Simulation summary

reaction Mo(CH2CHCH2)Cp(CO)* → MoCp(CO)* + CH2CHCH2* on Mo(321) by harmonic transition-state theory on rev-vdW-DF2 (remark: this method missed its lab check on barriers) → log10 of the forward rate constant in s⁻¹ (200 °C) 8.4, log10 of the forward rate constant in s⁻¹ (300 °C) 9.3, log10 of the forward rate constant in s⁻¹ (400 °C) 9.9, log10 of the backward rate constant in s⁻¹ (300 °C, per site at unit coverages) 3.4